Computed values

[transition-state theory on rev-vdW-DF2//r2SCAN+rVV10] bare W(110) surface, reaction Mo(PhEt)2 → C16H19Mo* + H* (by C-H scission; Mo(PhEt)2 = bis(ethylbenzene)molybdenum) at a full inhibitor layer of (dimethylamino)trimethylsilane (bound by SiMe3(NMe2) → SiC5H14N* + ½ H2; 2.0 per nm²), less one molecule per cell,, 1.48 nm² surface unit cell, gas-phase pressure of 10 Pa (remark: not checked against measurements; a structure isn't fully relaxed; with estimated vibrations): lg of the reactive collision probability at the surface at 250 °C = 0.0
[transition-state theory with Eckart tunneling on ωB97M-V//ωB97X-D3(BJ)] gas-phase reaction RuCp2 + SiCl(OSiH3)3 → RuCpCl + Si(OSiH3)3(cyclo[CHCHCHCHCH]), second reactant: a molecular model of a chloride; surface modeled: silica (remark: not checked against measurements): log10 of the fraction of collisions leading to reaction at 100 °C (high-pressure limit) = -38.6, log10 of the fraction of collisions leading to reaction at 200 °C (high-pressure limit) = -32.0, log10 of the fraction of collisions leading to reaction at 300 °C (high-pressure limit) = -27.6, log10 of the fraction of collisions leading to reaction at 400 °C (high-pressure limit) = -24.5
[transition-state theory with Eckart tunneling on ωB97M-V//ωB97X-D3(BJ)] gas-phase ligand exchange MoH2Cp2 + AlI3 → MoHCp2I + AlHI2 (remark: not checked against measurements; the pair may be trapped as a complex): log10 of the fraction of collisions leading to reaction at 100 °C (high-pressure limit) = -9.0, log10 of the fraction of collisions leading to reaction at 200 °C (high-pressure limit) = -8.5, log10 of the fraction of collisions leading to reaction at 300 °C (high-pressure limit) = -8.2, log10 of the fraction of collisions leading to reaction at 400 °C (high-pressure limit) = -8.0
[transition-state theory with Eckart tunneling on ωB97M-V//ωB97X-D3(BJ)] the gas-phase reaction Hf(CH3O)3Cp + Si(OH)(NH2)3 → Hf(OSi(NH2)3)(CH3O)3 + CpH, second reactant: a molecular model of a silanol on nitride; surface modeled: silicon nitride (remark: not checked against measurements; another of the model's groups binds in the highest saddle, which may lie too low): log10 of the fraction of collisions leading to reaction at 100 °C (high-pressure limit) = -9.2, log10 of the fraction of collisions leading to reaction at 200 °C (high-pressure limit) = -9.0, log10 of the fraction of collisions leading to reaction at 300 °C (high-pressure limit) = -8.8, log10 of the fraction of collisions leading to reaction at 400 °C (high-pressure limit) = -8.6